crystal & symmetry & system & method & remark & result \\
\hline
Ag2La4HgSn & Pmmm & Cd substituting for Ag (site 2 of 2), 12.5% Cd & PBEsol & - & electronic DOS in a window of about ±0.4 eV centered on the Fermi energy 0.961 states/eV per atom \\
HfZrW₂C₄ & C2/m & - & PET-MAD-S 1.6 (machine-learned potential) & without LO-TO splitting & highest-frequency Γ mode without LO–TO splitting 711 cm-1 \\
Ta₃NbCo₈Ga₄ & Pm3̄m & - & BEEF-vdW & doubtful: it includes the strain energy of another functional's geometry & ΔE_mix vs. Fm3̄m TaCo₂Ga and Fm3̄m NbCo₂Ga -0.397 meV atom⁻¹ \\
Ca₃Ga₅ & P2₁/m & zinc-for-gallium substitution (site 1 of 3), 1 in 20 & r²SCAN+SOC & doubtful: it includes the strain energy of another functional's geometry & substitutional energy 0.57 eV \\
MgAgInSe₃(010) slab & Cm & 4.2 Å film & r²SCAN & - & calculated band gap 2.11 eV \\
CuZn2P2O8 & P-1 & - & PBEsol & - & bulk elastic modulus 91 GPa \\
La3CuAl3Si2 & P31m & - & PBEsol & - & electronic DOS in a window of about ±0.4 eV centered on the Fermi energy 0.478 states/eV per atom \\
TiNbMo₆ & P4/mmm & - & PBEsol & - & electronic DOS in a window of about ±0.4 eV centered on the Fermi energy 0.637 states/eV per atom \\
InGa5Sb6 & P3m1 & neutral In-on-Ga antisite (site 1 of 5), 48-atom cell, from the pure elements & MACE-MPA-0 (machine-learned potential) & - & ΔE_f 0.14 eV \\
Cd₂Zn₃S₄Se & I4̄m2 & - & PBEsol & - & lowest Γ-point phonon frequency excluding acoustic modes (imaginary reported as negative) 38.08 cm-1 \\
θ-CuGa2 & P4/mmm & (001) surface, 17.3 Å film & LDA & - & workfunction 4.93 eV \\
BeZn₃Te₄ & P3m1 & boron-for-beryllium substitution, 1 in 4 & PBEsol & doubtful: the moment doesn't fit the electron count, so bands are partly filled on this k-mesh & total magnetization of the cell 0.556 μB; maximum site-projected spin moment 0.128 μB \\
L12 TiCo₃ & Pm3̄m & manganese-for-titanium substitution, 1 in 8 & r²SCAN & doubtful & unit-cell edge length a 3.595 Å; mean distance between the dopant and its 12 nearest neighbours 2.537 Å; relative change in mean atomic volume 0.519 % \\
VWSn & I4/mmm & titanium-for-vanadium substitution, 1 in 10 & HSE06 & - & substitutional energy -0.14 eV \\
Ga2PSb & P3m1 & (11-20) surface, 10.2 Å film & PBEsol & - & ionization energy 4.80 eV \\
TiNb₅Mo₆ & Immm & neutral niobium vacancy defect (site 3 of 3), 24-atom cell & HSE06 & - & electronic DOS in a window of about ±0.4 eV centered on the Fermi energy 0.792 states/eV per atom \\